amorphous In-Ga-Zn oxide (In:Ga:Zn = 4:1:1), In atom (bonded to 5 O; 3.42 Å from the defect) at interstitial H (charge +1; as a hydroxyl; nearest metals Ga at 2.3 Å, Ga at 2.6 Å, In at 2.7 Å, Zn at 3.2 Å and In at 3.2 Å) by LAK on r2SCAN geometries (remark: such values missed their lab check, which had only other elements; a learned potential made the glass) → QCC C_Q for In-115 271 MHz
tetragonal TiO2 (titanium dioxide) (P42/mnm, no. 136), rutile-type, (001)[010] shear, all other stress components relaxed by HSE06 on r2SCAN geometries (remark: past the first instability in r2SCAN; on a coarse k-mesh that may miss the band edges) → energy gap E_g at the strain of maximum r2SCAN stress 2.16 eV
a-In-Ga-O (cation ratio In:Ga = 1:2), O atom (bonded to 1 In and 2 Ga; 2.91 Å from the defect) at an O vacancy (charge 0; the missing O was bonded to 1 In and 3 Ga; nearest metals Ga at 1.6 Å, Ga at 1.7 Å, Ga at 2.3 Å, In at 2.7 Å and Ga at 3.2 Å) by HSE06 on r2SCAN geometries (remark: such values missed their lab check; a learned potential made the glass) → ¹⁷O quadrupolar coupling constant C_Q 5.98 MHz
gaseous AsH2(OtBu), name: (tert-butoxy)arsine by binary-encounter-Bethe (BEB) theory on G0W0 levels//ωB97X-D3(BJ) (remark: not checked against measurements) → electron energy at the ionization cross section maximum 72 eV
Rh(cyclo[CCHCHCHCH])(cod)* → Rh(cod)* + cyclo[CCHCHCHCH]* on Rh(100), cod: 1,5-cyclooctadiene by rev-vdW-DF2 (remark: this method puts whole depositions too far uphill; an adsorbate's ring lies on the surface, and has nearly left its metal) → reaction energy E_rxn, non-interacting separate adsorbates 0.55 eV
wurtzite Al0.67Sc0.33N(0001) film sandwiched between two Pt(111) electrodes under short-circuit boundary conditions, 8 cation planes thick, ordered alloy with zigzag chains of the rarer cation, fcc Pt strained to fit the film, single domain, with In in place of all the outermost cations at its top interface, polarized away from the top interface by RPBE on r2SCAN+rVV10 geometries (remark: the same calculation in HSE06 missed its lab check; an interface reacted) → electron barrier height for polarization directed away from the interface 2.23 eV, electron Schottky barrier height with polarization pointing toward the interface 1.81 eV, p-type Schottky barrier with polarisation pointing away from the interface 0.60 eV, p-type SBH (polarization into the interface) 1.01 eV
a-In–Ga–Zn–O with cation ratio In:Ga:Zn = 1:1:2, O atom (bonded to 1 Ga and 3 Zn; 2.86 Å from the defect) at interstitial H (charge -1; as a hydroxyl; nearest metals Ga at 2.3 Å, Zn at 2.4 Å, In at 3.0 Å, Ga at 3.1 Å and In at 3.1 Å) by HSE06 on r2SCAN geometries (remark: such values missed their lab check; a learned potential made the glass; it may ionize in a larger cell; metals trap two of the electrons, and in HSE06 such forms are almost never as stable as charge +1) → ¹⁷O quadrupolar coupling constant C_Q -2.97 MHz
the reaction Ir(MeCp)(cod)* + O* → Ir(cyclo[CH2CH2CHCHCH2CHCHCH])(MeCp)* + OH* on Ir(100), cod: 1,5-cyclooctadiene by harmonic transition-state theory on rev-vdW-DF2 (remark: this method missed its lab check on barriers; an adsorbate's ring lies on the surface, and has nearly left its metal; close to its periodic image, so may depend on the cell's size) → base-10 logarithm of the per-site reverse rate constant in s⁻¹ at 300 °C and unit coverages -23.8